DFT results

| compound | space group | system | functional | remark | result |
|---|---|---|---|---|---|
| Cu3TaS3Se | R3m | on the lattice of Cu3VS3Se | DFT (LDA) | - | calculated band-gap energy 1.84 eV |
| 1T-SiTe2 | - | +1% uniaxial strain along [11-20] | r²SCAN+D3(BJ) | without LO-TO splitting | top zone-centre optical mode 332 cm^-1 |
| Ga2S2Se | Cc | -3% biaxial strain in the (001) plane | DFT (LDA) | - | calculated lowest direct bandgap 1.503 eV |
| ordered ZnS0.6Te0.4 | I-4m2 | - | DFT (LDA) | - | m_e* 0.12 m_0 |
| Cu2CdSrAs2 | P-3m1 | - | PET-OMat-S (machine-learned potential) | - | lowest zone-centre optic mode frequency (negative when imaginary) 69.10 cm^-1 |
| gamma′-AlNi3 | - | - | DFT-HSE06 | - | volume 11.1 Å3/atom |
| PtNbTa2 | Fm-3m | - | DFT-r2SCAN | - | volume 17.0 Å3/atom |
| CdSiN2 | I-42d | - | DFT (LDA) | - | static dielectric constant ε_0 10.9 |